HSE06 run on Cu8 O1 Se3 (space group F-43m) finished: E_form = -0.15 eV/atom